First-principles data

r2SCAN on HSE06 geometries predicts that the La_Zr–W_Hf pair in HZO (space group Pc) (polar orthorhombic phase, Hf and Zr in alternate (001) planes, charge -3, spin 1, about C1 symmetry, nucleus: Hf with 7 O at 2.06 to 2.24 Å, 3.34 Å from the atom with the most spin) (remark: hardly checked against measurements for such a metal; the isotropic part lacks core polarization) has an isotropic ¹⁷⁷Hf hyperfine coupling a of -2.92 MHz and an axial ¹⁷⁷Hf hyperfine coupling b (A∥ = a + 2b) of 0.63 MHz.
HSE06 predicts that the point defect Ni_Sn in rutile tin dioxide (space group P42/mnm) (net spin 0 μB at charge 0 and 1 μB at charge -1, in a metastable form at charge -1) (remark: from an extrapolated curve; such barriers missed their lab check, and real ones can be far lower) has a classical capture barrier from the configuration-coordinate curves (electron capture at charge 0) of 0.10 eV.
HISS predicts that V_O near the a-Al2O3/a-InGaZn4O7 interface (0.4 Å into the amorphous Al2O3 from interface 2) (remark: one site in one model; a metastable level in HSE06; the defect moves or rebonds away from this site; the same calculation in HSE06 missed its lab check) has a transition level above valence band of amorphous InGaZn4O7 (+1/0) of 3.00 eV.
HSE06 on r2SCAN geometries gives a Ga atom (bonded to 4 O; 3.49 Å from the defect) at an O vacancy holding one H (charge +1; as H on metal; the missing O was bonded to 1 In, 1 Ga and 1 Zn; nearest metals Ga at 1.9 Å, In at 2.1 Å, Zn at 2.2 Å, Ga at 3.5 Å and Zn at 3.6 Å) in amorphous oxide with a metal composition of In:Ga:Zn = 1:4:1 (remark: such values missed their lab check; a learned potential made the glass) a quadrupole coupling C_Q of ⁷¹Ga of -15.2 MHz.
PBEsol gives non-polar orthorhombic HfO2 (space group Pbcn) doped with 6.25 cat.% Ti (clamped to the polar phase's (001) plane at +2% biaxial strain, in its own lowest orientation, one quasi-random Hf30Ti2O64 cell) (remark: not checked against measurements) a shortest edge of the pseudocubic cell of 5.098 Å, a middle edge of the pseudocubic cell of 5.323 Å and a longest edge of the pseudocubic cell of 5.506 Å.
transition-state theory on RPBE//r2SCAN+rVV10 gives the reaction O-H* + GeF4 → O-GeF3* + HF (first ligand exchange) on hydroxylated α-Al2O3(0001), with 15.3 bridging OH per nm² (1.37 nm² cell) (remark: r2SCAN+rVV10 missed its lab check on barriers; the products lie above the transition state) a log10 of the rate constant of crossing the barrier in s⁻¹ (from an intermediate, 100 °C) of 9.1, a log10 of the rate constant of crossing the barrier in s⁻¹ (from an intermediate, 200 °C) of 10.0 and a log10 of the rate constant of crossing the barrier in s⁻¹ (from an intermediate, 300 °C) of 10.5.
CCSD(T)//ωB97X-D3(BJ) predicts that Ta(CH3)(NH2)2Cl2 + NH3 → Ta(NH2)3Cl2 + CH4 (gas-phase protonolysis) (remark: the same calculation in ωB97M-V missed its lab check on activation energies; its basis overbinds saddles with such heavy atoms, so the barrier is probably too low) has an activation enthalpy at 298 K (from separated reactants, singlet path) of 36.8 kJ/mol.
rev-vdW-DF2 on r2SCAN+rVV10 geometries gives one H2S molecule on free-standing graphene with a ten-atom hole (two fused rings) whose 8 rim atoms each carry one H (remark: r2SCAN+rVV10 missed its lab check on the few such cases measured) an adsorption energy (in its physisorption well, negative if bound) of -0.254 eV.